Calculated properties

HSE06 predicts that Sr substituting for Nb in D022 NbPd3 in I4/mmm (1 in 9) has a density of states within about 0.4 eV of the Fermi energy of 0.328 states/eV per atom.
SCAN predicts that In substituting for Co in Co2ZrSi2 in I4/mmm (25% In) has a density of states within about 0.4 eV of the Fermi energy of 0.478 states/eV per atom.